Simulation summary

At the r2SCAN+rVV10 level, the reaction HfCl4 → HfCl3* + Cl* at a full inhibitor layer of aniline (bound by aniline → C6H6N* + H*; 2.7 per nm²) on Al₂O₃ (amorphous, bare surface) (1.11 nm² supercell) (remark: one patch of a glass that a learned potential made) shows a Bader charge of the reacting Al atom at the transition state of 2.58 e, a Bader charge of the reacting O atom at the transition state of -1.71 e, a Bader charge of the reacting Hf atom at the transition state of 2.56 e and a Bader charge of the reacting Cl atom at the transition state of -0.79 e.
At the r2SCAN+rVV10 level, the reaction AlCl3 → AlCl2* + Cl* at a full inhibitor layer of (dimethylamino)trimethylsilane (bound by SiMe3(NMe2) → SiC5H14N* + ½ H2; 2.0 per nm²) on clean Mo(110) surface (1.54 nm² supercell) (remark: the inhibitors move aside, over an unknown barrier) shows a Bader charge of the reacting Al atom at the transition state of 1.59 e and a Bader charge of the reacting Cl atom at the transition state of -0.77 e.
At the r2SCAN+rVV10 level, the reaction O-H* + AlHMe2 → O-AlHMe* + CH4 (AlHMe2 = hydridodimethylaluminium) on OH-terminated amorphous SiO₂ (4.1 OH nm⁻²) (1.45 nm² supercell) (remark: one patch of a glass that a learned potential made; the slab has a lower form) shows a Bader charge of the reacting Al atom at the transition state of 2.42 e and a Bader charge of the reacting C atom at the transition state of -0.74 e.